Simulation summary

compound; space group; case; functional; heat of formation [eV per atom]
Ta-W compound TaW₇; R3̄m; -; DFT (r2SCAN); -0.06
CuAsO4; C2/c; -; DFT (PBEsol); -0.88
β-CdP2; P43212; -; r²SCAN+rVV10; -0.18
Sc₃Rh₃SiP₂; P6̄2m; -; DFT (r2SCAN); -1.39
CuC₃₂N₈F₁₆; P1̄; -; DFT (r2SCAN); -0.45
silver mercury indium sulfide AgHg₂InS₄; I4̄2m; -; r²SCAN+rVV10; -0.38
La₂₄In₇O₄₅(BO₃); Cm; no spin; r²SCANh; -3.26
Mg-Rh-In compound Mg₂RhIn₅; P4/mmm; -; DFT (r2SCAN); -0.17
lithium scandium nitride LiSc₃₂N₃₂; P4̄3m; no spin; DFT (r2SCAN); -2.11
cesium hafnium fluoride Cs₂HfF₆; P3̄m1; -; DFT (r2SCAN); -3.74
Ca-Ag-Zn compound Ca₂AgZn; P4/mmm; -; r²SCAN+rVV10; -0.23
BiHgO₂Cl; P2₁/m; -; r²SCAN+rVV10; -1.04